formula, case, functional, remark, initial-state Ga 1s binding-energy shift (relative to its element's mean in the defect-free film) [eV], initial-state Ga 1s binding-energy shift (relative to the same atom without the defect) [eV]
amorphous InGaZnO4 (cooled at 270 K/ps), "Ga atom (bonded to 4 O; 3.68 Å from the defect) at an O vacancy holding one H (charge -1; as H on metal; the missing O was bonded to 2 In and 1 Zn; nearest metals In at 1.9 Å, In at 2.0 Å, In at 2.6 Å, Ga at 3.2 Å and Ga at 3.3 Å)", DFT-r2SCAN, "not checked against measurements; a learned potential made the glass; metals trap two of the electrons, and in HSE06 such forms are almost never as stable as charge +1; includes a lasting rearrangement of the glass; without the cell's charged background, about 0.2 eV higher per unit of positive charge; with the core hole its sign may differ", -0.16, -0.07